Computed values

interstitial Y in amorphous Si₄O₅N₂, q = +3, ensemble mean over amorphous models, lowest-energy site in each | r2SCAN meta-GGA (remark: this method missed its lab check; a learned potential made the glass) | distance from Y to its nearest atom 2.22 Å